Calculated properties

1. CuGe2As3 (Imm2), (010) surface, 17.7 Å film: HISS+SOC (remark: doubtful: it includes the strain energy of another functional's geometry) γ_surf 0.86 J m⁻²
2. tetragonal intermetallic Ca9In4 (101) surface (No. 87), 14.7 Å thick film: MS-B86bl (remark: doubtful: it includes the strain energy of another functional's geometry) γ_surf 0.59 J m⁻²
3. MnNi3 (P63/mmc), (0001) surface, 8.1 Å film: AM05 (remark: doubtful: it includes the strain energy of another functional's geometry) γ_surf 2.66 J m⁻²
4. tetragonal hafnium diantimonide (HfSb2) (No. 140), (101) face, 9.0 Å thick film: r2SCAN+SOC (remark: doubtful: it includes the strain energy of another functional's geometry) γ_surf 0.69 J m⁻²
5. Fe3Co2Pt4Ni (Pmm2), (110) surface, 8.6 Å film: HSE12s (remark: doubtful: it includes the strain energy of another functional's geometry) γ_surf 1.59 J m⁻²
6. rhombohedral intermetallic Pt2AuCu (10-10) surface (No. 166), 8.0 Å thick film: DFT (PBEsol) γ_surf 1.89 J m⁻²
7. monoclinic ordered Mg0.25Cd0.75S0.75Se0.25 (010) surface (No. 8), 8.3 Å thick film: r2SCAN+rVV10 (remark: doubtful: it includes the strain energy of another functional's geometry) γ_surf 0.57 J m⁻²
8. PuOF (P4/nmm), (100) surface, 5.9 Å film: DFT (PBEsol) γ_surf 0.95 J m⁻²
9. tetragonal barium copper silicide (BaCuSi) (No. 129), (100) face, 10.4 Å thick film: DFT (PBEsol) γ_surf 0.77 J m⁻²
10. TiNi5Cu2 (I4/mmm), (100) surface, 9.0 Å film: MACE-MPA-0 (machine-learned potential) γ_surf 2.13 J m⁻²
11. tetragonal intermetallic HfZrAg (110) surface (No. 123), 4.5 Å thick film: DFT (PBEsol) γ_surf 1.84 J m⁻²
12. Ti5In4Ga (P4/mmm), (110) surface, 8.3 Å film: HSE06 hybrid DFT (remark: doubtful: it includes the strain energy of another functional's geometry) γ_surf 1.50 J m⁻²
13. orthorhombic cobalt nickel silicide (CoNiSi4) (No. 59), (100) face, 7.5 Å thick film: PET-OMat-S (machine-learned potential) γ_surf 1.47 J m⁻²
14. tetragonal calcium ruthenium rhodium carbide (CaRuRhC2) (No. 119), (100) face, 3.7 Å thick film: r2SCAN+SOC γ_surf 1.31 J m⁻²
15. Ca3Mg2In2 (Immm), (001) surface, 10.5 Å film: SevenNet-0 (machine-learned potential) γ_surf 0.35 J m⁻²
16. hexagonal intermetallic TaSn2 (0001) surface (No. 180), 12.3 Å thick film: r2SCAN meta-GGA γ_surf 1.30 J m⁻²